Simulation summary

rubidium platinum boride (RbPt3B) (space group P6/mmm) by r2SCAN meta-GGA -> net magnetic moment 0.0 μB/atom
Cd(NO3)Cl (space group Pna2_1) by r2SCAN+rVV10 -> net magnetic moment 0.0 μB/atom